{"formula": "wurtzite-derived ZnSiN2", "case": "vanadium dopant on a silicon site, sublattice concentration 1/8", "xc": "optB88-vdW", "total spin moment ms of the cell [μ_B]": 1, "largest atomic spin magnetic moment [μ_B]": 0.886}
{"formula": "RhClI2", "case": "Te substituting for I in a sheet, 1 in 16", "xc": "r²SCAN", "total spin moment ms of the cell [μ_B]": 1, "largest atomic spin magnetic moment [μ_B]": 0.394}
{"formula": "monoclinic KTcCl3", "sg": "#9", "case": "selenium dopant on a chlorine site (SeCl) (site 1 of 6), sublattice concentration 1/24", "xc": "MS1", "total spin moment ms of the cell [μ_B]": 1, "largest atomic spin magnetic moment [μ_B]": 0.474}
{"formula": "α-NiMoO4", "sg": "#12", "case": "palladium dopant on a nickel site (PdNi) (site 2 of 2), sublattice concentration 1/4", "xc": "r²SCAN", "total spin moment ms of the cell [μ_B]": 8, "largest atomic spin magnetic moment [μ_B]": 1.673}
{"formula": "cubic Rb4MoS4", "sg": "#215", "case": "neutral fluorine interstitial defect (F_i), supercell size: 36 atoms", "xc": "PBEsol", "total spin moment ms of the cell [μ_B]": 7, "largest atomic spin magnetic moment [μ_B]": 1.129}
{"formula": "triclinic HfBr2I2", "sg": "#2", "case": "tellurium dopant on an iodine site (TeI), sublattice concentration 1/12", "xc": "LDA", "total spin moment ms of the cell [μ_B]": 0.999, "largest atomic spin magnetic moment [μ_B]": 0.354}
{"formula": "hexagonal KCdCO3F", "sg": "#188", "case": "neutral cadmium vacancy (VCd), supercell size: 42 atoms", "xc": "PBEsol", "remark": "doubtful", "total spin moment ms of the cell [μ_B]": 2}
{"formula": "LiAlSi2O6", "sg": "C222", "case": "Hg substituting for Al, 1 in 4", "xc": "PBEsol", "total spin moment ms of the cell [μ_B]": 0.999, "largest atomic spin magnetic moment [μ_B]": 0.184}